Relaxed structures from a DFT study of B on Ga's site at the Ga core of the 90° Shockley partial in GaAs (F-43m)

They can include metastable forms and reference structures, such as a clean host or a free molecule. Learned potentials proposed many of the starting structures, and made any amorphous part.

The defect in the dipole's cell (As288BGa287, charge +3, net moment 1 μB), relaxed in r2SCAN:
576
Lattice="19.6274 -19.6999 0.0151 21.968 19.6999 -0.0305 0 0 16.0337" pbc="T T T"
As 20.461 -16.82 0.029
Ga 22.754 -15.985 0.044
As 15.679 -13.536 0.014
As 22.621 -13.533 0.016
Ga 17.999 -12.714 0.015
Ga 24.891 -12.662 0.004
As 10.977 -10.259 0.024
As 17.967 -10.253 0.006
As 24.874 -10.226 0.002
Ga 27.184 -9.453 0.008
Ga 20.285 -9.435 0.004
As 27.204 -7.002 0.005
Ga 29.503 -6.201 0.017
Ga 8.613 -6.099 0.022
As 29.563 -3.745 0.008
As 8.542 -3.621 0.031
Ga 3.819 -2.862 0.026
Ga 1.119 0.422 0.034
Ga 14.384 0.656 0.002
As 35.449 2.823 0.005
As 7.605 2.906 -0.003
As 14.212 3.029 -0.004
Ga 16.586 3.748 -0.003
Ga 37.762 3.706 -0.008
As 30.597 6.103 0.029
As 16.678 6.179 -0.007
As 23.579 6.169 -0.01
Ga 32.936 6.949 0
Ga 18.991 6.986 -0.011
Ga 25.913 6.983 -0.002
As 12.132 9.42 -0.014
As 19.012 9.431 -0.002
As 25.951 9.446 -0.003
Ga 14.428 10.214 0.02
Ga 21.315 10.263 -0.009
Ga 28.279 10.269 0.012
As 21.282 12.718 -0.01
As 28.262 12.742 -0.001
Ga 16.691 13.466 -0.013
Ga 23.587 13.544 -0.01
As 23.484 16.001 -0.017
Ga 18.856 16.798 -0.019
As 3.47 -0.409 0.102
Ga 8.003 0.454 0.094
Ga 30.584 3.617 0.081
As 14.405 12.648 0.064
Ga 31.875 -3.018 0.213
As 32.433 -0.629 0.724
As 34.727 -0.621 1.742
As 12.227 -3.603 1.892
As 28.786 -0.475 1.94
Ga 24.328 0.431 1.921
Ga 10.956 0.765 1.884
As 16.991 -16.819 2.016
Ga 19.294 -15.985 2.023
As 19.169 -13.533 2.017
As 26.031 -13.484 1.994
Ga 14.469 -12.754 2.018
Ga 21.469 -12.709 2.016
As 14.463 -10.27 2.011
As 21.435 -10.256 2.006
As 28.312 -10.29 2.014
Ga 30.607 -9.507 2.001
Ga 9.811 -9.407 2.032
Ga 16.798 -9.447 2.013
Ga 23.733 -9.425 2.007
As 30.603 -7.084 2.005
As 16.841 -6.975 2.012
As 23.765 -6.975 1.999
As 9.821 -6.91 2.022
Ga 19.177 -6.162 2.003
Ga 26.071 -6.173 1.997
Ga 12.168 -6.096 1.959
As 5.042 -3.656 2.035
As 19.305 -3.698 2.001
As 26.164 -3.717 1.989
Ga 35.108 -3.04 2.007
Ga 14.645 -2.882 1.961
Ga 21.645 -2.859 1.989
Ga 28.469 -2.932 2.006
As 15.087 -0.43 2.015
As 21.97 -0.411 1.968
Ga 17.452 0.427 1.978
Ga 39.283 0.428 1.979
As 4.296 2.889 2.04
As 17.68 2.874 1.986
As 24.626 2.876 1.977
Ga 34.157 3.568 2.009
Ga 20.008 3.708 1.983
Ga 27.005 3.672 1.991
Ga 6.546 3.791 2.019
As 27.082 6.14 1.996
As 34.098 6.069 1.996
As 13.244 6.215 1.993
As 20.117 6.158 1.992
Ga 29.432 6.939 2.04
Ga 8.699 6.974 1.997
Ga 15.555 6.98 2.005
Ga 22.433 6.993 1.994
As 15.567 9.411 2.019
As 22.471 9.45 1.996
As 29.457 9.428 2.016
Ga 17.863 10.237 2.004
Ga 24.789 10.277 1.999
As 17.83 12.683 2.003
As 24.769 12.739 1.996
Ga 20.117 13.522 1.995
Ga 27.087 13.577 2.004
As 20.011 15.975 1.985
Ga 22.292 16.816 1.985
As 21.977 19.273 1.998
Ga 32.888 -6.305 2.112
Ga 7.358 -2.774 2.071
Ga 4.668 0.443 2.083
As 31.706 2.77 2.135
Ga 13.118 3.799 2.06
As 32.855 -3.876 2.237
As 7.078 -0.305 2.22
As 10.743 3.17 2.179
Ga 31.033 0.396 2.449
As 11.76 -0.416 3.833
Ga 11.135 -2.837 3.947
As 38.082 -0.435 3.919
Ga 27.643 0.406 3.895
Ga 35.697 0.412 3.88
As 20.452 -16.824 4.025
Ga 22.735 -15.985 4.032
As 15.675 -13.547 4.018
As 22.614 -13.538 4.02
Ga 17.996 -12.723 4.018
Ga 24.896 -12.705 4.015
As 10.977 -10.269 4.029
As 17.968 -10.263 4.013
As 24.859 -10.264 4.008
Ga 27.154 -9.473 3.999
Ga 13.302 -9.41 4.01
Ga 20.285 -9.442 4.01
As 20.325 -6.983 4.003
As 27.156 -7.043 4.001
As 13.323 -6.917 3.993
Ga 29.465 -6.332 4.006
Ga 22.638 -6.152 4.001
Ga 15.677 -6.131 4.01
Ga 8.664 -6.032 4.035
As 29.459 -3.919 3.994
As 36.237 -3.778 4.029
As 15.773 -3.653 4.01
As 22.757 -3.697 3.992
As 8.678 -3.515 4.043
Ga 3.796 -2.87 4.027
Ga 18.157 -2.864 3.996
Ga 25.074 -2.875 3.989
As 3.483 -0.414 4.041
As 18.477 -0.414 4.019
As 25.342 -0.422 3.962
Ga 1.148 0.424 4.008
Ga 20.849 0.428 3.985
Ga 14.042 0.465 4.03
As 28.142 2.829 4.018
As 14.278 2.899 3.984
As 21.128 2.875 3.986
As 35.419 2.854 3.997
As 7.811 3.133 4.009
Ga 16.586 3.712 3.994
Ga 23.474 3.707 3.983
Ga 37.759 3.695 3.982
B 9.78 3.901 3.998
As 9.813 6.013 3.968
As 16.675 6.153 4.004
As 23.585 6.167 3.993
Ga 32.937 6.935 4.01
Ga 12.073 6.96 3.996
Ga 18.982 6.974 3.997
Ga 25.921 6.988 3.997
As 12.095 9.395 4.001
As 19.01 9.42 4.001
As 25.964 9.458 3.999
Ga 14.41 10.168 4.031
Ga 21.311 10.257 4.001
Ga 28.296 10.293 4.012
As 21.278 12.711 3.998
As 28.301 12.781 4.004
Ga 16.68 13.469 4.015
Ga 23.58 13.537 3.997
As 23.469 15.992 3.991
Ga 18.853 16.811 3.981
Ga 30.568 3.608 4.13
As 30.591 6.095 4.072
As 14.411 12.601 4.073
Ga 31.669 -3.044 4.239
Ga 8.097 0.683 4.294
As 31.152 -0.64 4.767
Ga 10.294 0.701 5.394
As 10.775 3.103 5.695
As 28.848 -0.623 5.754
As 34.782 -0.484 5.928
Ga 39.259 0.418 5.932
Ga 13.113 3.779 5.922
As 16.968 -16.827 6.019
Ga 19.279 -15.997 6.025
As 19.159 -13.543 6.024
As 26.029 -13.485 6.036
Ga 14.507 -12.712 6.024
Ga 21.462 -12.719 6.024
As 21.427 -10.265 6.017
As 28.311 -10.284 5.984
As 14.482 -10.242 6.012
Ga 30.602 -9.486 6.02
Ga 9.812 -9.41 6.034
Ga 16.812 -9.433 6.013
Ga 23.724 -9.438 6.01
As 30.602 -7.059 6.029
As 16.85 -6.968 6.002
As 23.752 -6.99 6.007
As 9.823 -6.913 6.035
Ga 19.184 -6.157 6.004
Ga 26.058 -6.202 6.005
Ga 12.169 -6.089 6.017
As 26.125 -3.756 6.002
As 5.012 -3.686 6.024
As 19.308 -3.697 5.992
As 12.228 -3.593 6.019
Ga 28.426 -3.028 5.98
Ga 21.647 -2.862 5.995
Ga 35.082 -2.948 6.015
Ga 7.312 -2.794 6.025
Ga 14.633 -2.823 6.038
As 21.958 -0.413 5.987
Ga 17.342 0.428 6.036
Ga 24.29 0.441 5.979
As 4.282 2.891 6.002
As 17.678 2.867 5.997
As 24.605 2.884 5.996
Ga 20.007 3.701 5.994
Ga 26.969 3.699 5.994
Ga 34.236 3.684 6.039
Ga 6.544 3.787 5.999
As 34.152 6.147 6.013
As 13.248 6.201 5.985
As 20.115 6.154 6
As 27.07 6.159 6.009
Ga 8.699 6.975 5.952
Ga 15.553 6.98 6.009
Ga 22.433 6.984 5.998
Ga 29.416 6.967 6.048
As 15.57 9.411 6.032
As 22.468 9.44 6.002
As 29.451 9.446 6.024
Ga 17.868 10.229 6.005
Ga 24.786 10.263 6.004
As 17.841 12.67 6.006
As 24.758 12.724 6.001
Ga 20.121 13.532 6
Ga 27.074 13.553 6.004
As 20.013 15.988 5.99
Ga 22.296 16.827 5.993
As 21.991 19.286 5.974
Ga 32.897 -6.293 6.085
As 6.813 -0.36 6.11
As 14.94 -0.363 6.133
Ga 4.502 0.436 6.082
As 31.907 2.821 6.15
As 32.868 -3.86 6.167
Ga 32.554 0.44 6.457
As 10.285 -0.344 7.681
Ga 10.838 -2.783 7.924
As 25.497 -0.419 7.919
Ga 27.896 0.419 7.887
Ga 35.938 0.387 7.883
Ga 9.838 3.829 7.869
As 20.457 -16.821 8.024
Ga 22.749 -15.986 8.02
As 15.679 -13.536 8.031
As 22.619 -13.534 8.028
Ga 17.999 -12.715 8.03
Ga 24.889 -12.664 8.027
As 10.977 -10.26 8.042
As 17.967 -10.254 8.022
As 24.873 -10.227 8.015
Ga 13.31 -9.432 8.021
Ga 20.285 -9.436 8.02
Ga 27.181 -9.446 7.991
As 13.351 -6.953 8.001
As 20.322 -6.976 8.012
As 27.202 -6.997 8.004
Ga 15.699 -6.158 8.01
Ga 29.504 -6.201 8.026
Ga 8.602 -6.11 8.036
Ga 22.639 -6.15 8.01
As 36.234 -3.792 8.003
As 15.825 -3.694 7.999
As 22.76 -3.689 8.002
As 29.564 -3.744 8.021
As 8.518 -3.635 8.037
Ga 3.816 -2.861 8.04
Ga 18.187 -2.877 8.002
Ga 25.082 -2.861 7.999
As 18.523 -0.43 7.985
As 38.24 -0.436 7.972
Ga 1.12 0.422 8.045
Ga 20.851 0.429 7.981
As 35.45 2.823 8.021
As 7.617 2.914 8.018
As 21.128 2.875 7.999
As 28.177 2.858 7.976
As 14.246 3.026 7.96
Ga 16.583 3.748 7.979
Ga 23.468 3.714 8.001
Ga 37.762 3.706 8.008
As 30.597 6.102 8.047
As 9.829 6.244 7.974
As 16.688 6.181 8.01
As 23.577 6.168 8.007
Ga 32.936 6.948 8.018
Ga 12.126 7.01 7.989
Ga 18.993 6.991 8.005
Ga 25.911 6.981 8.015
As 12.13 9.43 8
As 19.016 9.436 8.012
As 25.948 9.443 8.014
Ga 14.429 10.218 8.038
Ga 21.317 10.266 8.006
Ga 28.275 10.264 8.028
As 21.283 12.721 8.005
As 28.254 12.735 8.015
Ga 16.692 13.469 8.004
Ga 23.587 13.545 8.006
As 23.482 16.001 7.999
Ga 18.857 16.8 7.998
As 3.472 -0.409 8.11
Ga 7.936 0.46 8.117
Ga 30.584 3.616 8.099
As 14.406 12.652 8.08
Ga 31.876 -3.017 8.228
Ga 13.929 0.631 8.179
As 32.434 -0.627 8.74
Ga 11.529 0.67 9.496
As 34.728 -0.617 9.758
As 12.225 -3.577 9.887
Ga 24.334 0.429 9.933
As 10.934 3.003 9.899
As 16.997 -16.817 10.03
Ga 19.302 -15.985 10.032
As 19.17 -13.534 10.032
As 26.034 -13.488 10.016
Ga 14.47 -12.753 10.037
Ga 21.47 -12.712 10.031
As 14.464 -10.268 10.032
As 21.437 -10.257 10.022
As 28.3 -10.237 10.005
Ga 30.61 -9.492 10.013
Ga 9.811 -9.401 10.048
Ga 16.799 -9.448 10.028
Ga 23.735 -9.424 10.022
As 30.605 -7.071 10.02
As 16.842 -6.978 10.023
As 23.766 -6.974 10.014
As 9.822 -6.902 10.036
Ga 19.178 -6.163 10.018
Ga 26.073 -6.176 10.006
Ga 12.168 -6.073 9.97
As 19.307 -3.7 10.013
As 26.165 -3.719 10.003
Ga 35.11 -3.035 10.023
Ga 21.646 -2.86 10.004
Ga 28.47 -2.933 10.021
Ga 14.653 -2.848 9.975
As 28.786 -0.476 9.956
As 15.147 -0.415 10.017
As 21.978 -0.411 9.971
Ga 17.468 0.437 9.985
Ga 39.29 0.431 9.996
As 4.237 2.878 10.026
As 17.673 2.882 9.987
As 24.625 2.876 9.996
Ga 34.159 3.568 10.027
Ga 19.999 3.71 9.996
Ga 27.004 3.672 10.009
Ga 6.474 3.779 9.997
Ga 13.188 3.856 9.985
As 27.082 6.141 10.013
As 34.099 6.069 10.014
As 20.118 6.16 10.008
As 13.262 6.262 10.011
Ga 8.681 7.042 9.969
Ga 15.571 7.002 10.017
Ga 22.433 6.993 10.011
As 15.581 9.431 10.035
As 22.47 9.45 10.013
As 29.458 9.43 10.032
Ga 17.874 10.25 10.018
Ga 24.787 10.275 10.016
As 17.837 12.694 10.02
As 24.765 12.736 10.013
Ga 20.123 13.529 10.012
Ga 27.082 13.571 10.022
As 20.016 15.981 10.002
Ga 22.296 16.821 10.003
As 21.986 19.278 10.017
Ga 32.892 -6.296 10.128
As 5.034 -3.665 10.05
Ga 7.35 -2.791 10.086
Ga 4.659 0.436 10.1
Ga 29.433 6.94 10.056
As 7.058 -0.334 10.241
As 31.707 2.77 10.152
As 32.857 -3.869 10.254
Ga 31.032 0.396 10.465
As 11.776 -0.366 11.744
Ga 11.161 -2.779 11.947
As 38.088 -0.428 11.936
Ga 27.643 0.405 11.912
Ga 35.701 0.414 11.897
As 20.446 -16.824 12.044
Ga 22.728 -15.986 12.048
As 15.677 -13.546 12.036
As 22.614 -13.539 12.038
Ga 17.998 -12.724 12.035
Ga 24.895 -12.703 12.031
As 10.977 -10.265 12.046
As 17.971 -10.264 12.029
As 24.859 -10.262 12.025
Ga 27.15 -9.461 12.014
Ga 13.299 -9.399 12.027
Ga 20.288 -9.444 12.027
As 20.327 -6.985 12.02
As 27.156 -7.034 12.018
As 13.319 -6.902 12.007
Ga 29.466 -6.329 12.024
Ga 22.64 -6.152 12.018
Ga 15.68 -6.138 12.02
Ga 8.669 -6.019 12.048
As 29.459 -3.916 12.012
As 36.244 -3.765 12.047
As 15.781 -3.666 12.012
As 22.758 -3.696 12.008
Ga 3.8 -2.872 12.047
Ga 18.165 -2.868 12.011
Ga 25.077 -2.88 12.007
As 18.532 -0.419 12.005
As 25.341 -0.425 11.978
Ga 1.155 0.425 12.032
Ga 14.062 0.45 12.002
Ga 20.884 0.431 11.994
As 28.143 2.829 12.035
As 14.275 2.899 11.959
As 21.122 2.88 12.003
As 35.426 2.856 12.014
As 7.561 3.004 12.021
Ga 16.577 3.712 11.999
Ga 23.47 3.71 12.001
Ga 37.768 3.696 11.999
Ga 9.813 3.861 11.968
As 16.678 6.156 12.017
As 23.586 6.169 12.01
As 9.833 6.274 11.962
Ga 32.938 6.938 12.027
Ga 12.126 7.046 12.01
Ga 18.983 6.976 12.012
Ga 25.922 6.989 12.014
As 19.013 9.423 12.017
As 12.127 9.463 12.021
As 25.965 9.459 12.016
Ga 14.439 10.207 12.048
Ga 21.313 10.259 12.018
Ga 28.297 10.297 12.028
As 21.279 12.713 12.016
As 28.304 12.784 12.02
Ga 16.693 13.487 12.032
Ga 23.581 13.539 12.015
As 23.471 15.994 12.009
Ga 18.86 16.82 11.999
As 8.694 -3.503 12.055
As 3.491 -0.413 12.071
Ga 30.569 3.609 12.147
As 30.592 6.096 12.089
As 14.425 12.631 12.091
Ga 31.669 -3.042 12.257
Ga 8.054 0.621 12.339
As 31.151 -0.638 12.785
Ga 10.309 0.711 13.359
As 28.846 -0.623 13.772
As 34.783 -0.481 13.944
Ga 13.181 3.768 13.932
As 16.975 -16.825 14.042
As 19.161 -13.542 14.044
As 26.034 -13.484 14.048
Ga 14.507 -12.71 14.039
Ga 21.463 -12.721 14.043
As 21.43 -10.266 14.036
As 14.482 -10.239 14.026
As 28.303 -10.239 14.02
Ga 30.607 -9.473 14.045
Ga 16.813 -9.434 14.029
Ga 23.727 -9.435 14.028
As 16.851 -6.97 14.017
As 23.753 -6.988 14.025
Ga 19.185 -6.159 14.02
Ga 26.061 -6.208 14.031
Ga 12.166 -6.065 14.033
As 26.127 -3.76 14.024
As 5.015 -3.693 14.044
As 19.313 -3.698 14.009
As 12.216 -3.56 14.043
Ga 28.426 -3.028 13.999
Ga 14.639 -2.878 14.047
Ga 21.652 -2.861 14.012
Ga 35.083 -2.944 14.033
Ga 7.323 -2.821 14.048
As 15.075 -0.425 14.024
As 21.966 -0.412 14.01
Ga 17.448 0.433 14.017
Ga 24.296 0.441 13.999
Ga 39.261 0.421 13.952
As 4.236 2.886 14.046
As 17.662 2.879 14.019
As 24.605 2.885 14.012
As 10.903 3.004 13.975
Ga 20 3.706 14.015
Ga 26.969 3.7 14.01
Ga 6.481 3.784 14.04
As 34.153 6.149 14.029
As 13.25 6.197 13.999
As 20.115 6.157 14.017
As 27.071 6.161 14.026
Ga 8.687 7.034 13.982
Ga 15.552 6.982 14.018
Ga 22.434 6.985 14.016
As 15.574 9.414 14.049
As 22.468 9.44 14.02
As 29.453 9.45 14.04
Ga 17.872 10.23 14.022
Ga 24.786 10.262 14.021
As 17.844 12.672 14.024
As 24.758 12.722 14.018
Ga 20.123 13.533 14.018
Ga 27.073 13.549 14.02
As 20.016 15.99 14.007
Ga 22.298 16.829 14.012
As 21.993 19.288 13.995
Ga 19.288 -15.996 14.053
Ga 9.813 -9.403 14.051
As 30.604 -7.048 14.052
As 9.826 -6.904 14.05
Ga 32.9 -6.286 14.105
Ga 4.514 0.433 14.117
Ga 34.239 3.685 14.055
Ga 29.417 6.97 14.065
As 32.869 -3.855 14.186
As 6.821 -0.401 14.176
As 31.909 2.822 14.166
Ga 32.554 0.44 14.474
As 10.471 -0.269 15.786
As 25.497 -0.419 15.942
Ga 27.895 0.42 15.906
Ga 35.937 0.387 15.901
Ga 13.309 -9.431 16.034
As 13.348 -6.95 16.013
As 20.322 -6.975 16.031
Ga 15.7 -6.167 16.029
Ga 22.638 -6.149 16.029
As 36.233 -3.794 16.02
As 15.831 -3.703 16.02
As 22.76 -3.689 16.021
Ga 18.195 -2.88 16.019
Ga 25.083 -2.861 16.018
Ga 10.862 -2.746 15.997
As 18.532 -0.431 16.014
As 38.237 -0.437 15.988
Ga 20.861 0.429 16.008
As 21.129 2.876 16.015
As 28.177 2.858 15.992
Ga 23.469 3.716 16.016
Ga 9.804 3.849 16.011
As 9.824 6.257 15.989
Ga 12.128 6.998 16.006
